transition-state theory on rev-vdW-DF2//r2SCAN+rVV10 predicts that the etch step (*Si)2(*SiH)Si(OH) + HF(g) → (*Si)2SiF(OH) + *SiH2 (HF breaking the Si-Si dimer bond) on Si(100)-(2×1) passivated with one H per dimer atom (two per dimer) (1.18 nm² slab cell) (remark: r2SCAN+rVV10 missed its lab check on barriers) has a log10 r (r in s⁻¹ per free site) from the gas phase at 1 Torr, 25 °C of -12.9, a log10 r (r in s⁻¹ per free site) from the gas phase at 1 Torr, 250 °C of -6.1, a log10 r (r in s⁻¹ per free site) from the gas phase at 1 Torr, 600 °C of -2.4, a log10 of the surface reaction rate constant in s⁻¹ at 25 °C, from the adsorbed state of -10.6, a log10 of the surface reaction rate constant in s⁻¹ at 250 °C, from the adsorbed state of -0.7 and a log10 of the surface reaction rate constant in s⁻¹ at 600 °C, from the adsorbed state of 4.7. transition-state theory on RPBE//r2SCAN+rVV10 predicts that the reaction O-SiMe2(NMe2)* + O3 → O-SiMe2(NMeCH2-OOOH)* (oxidant's insertion; following O-H* + SiMe2(NMe2)2 → O-SiMe2(NMe2)* + HNMe2; the grafted Si is bonded to one O of the surface) on α-cristobalite SiO2(101) with 4.9 single silanols per nm² (1.63 nm² cell) (remark: not checked against measurements; a lower path may exist; one determinant describes ozone poorly) has a log10 r (r in s⁻¹ per free site), from the gas phase at 1 Torr and 100 °C of 2.8, a log10 r (r in s⁻¹ per free site), from the gas phase at 1 Torr and 200 °C of 2.6, a log10 r (r in s⁻¹ per free site), from the gas phase at 1 Torr and 300 °C of 2.4 and a log10 r (r in s⁻¹ per free site), from the gas phase at 1 Torr and 400 °C of 2.4. transition-state theory on r2SCAN+rVV10 predicts that the reaction SiH2Cl2(g) → SiHCl2* + H* (dissociative adsorption; SiHCl2 goes to the Ge atom and H to the Si atom) at two bonded surface atoms (bare Si and bare Ge) on otherwise H-saturated Si(110) (in-plane supercell area 1.25 nm²) (remark: this method missed its lab check on barriers) has a log10 r (r in s⁻¹ per free site), from the gas phase at 1 Torr and 400 °C of 0.9, a log10 r (r in s⁻¹ per free site), from the gas phase at 1 Torr and 600 °C of 0.9, a log10 r (r in s⁻¹ per free site), from the gas phase at 1 Torr and 800 °C of 1.0, a log10 r (r in s⁻¹ per free site), from the gas phase at 1 Torr and 1000 °C of 1.1, a log10 of the surface reaction rate constant in s⁻¹, starting from the adsorbed state, at 400 °C of 9.2 and a log10 of the surface reaction rate constant in s⁻¹, starting from the adsorbed state, at 600 °C of 9.7.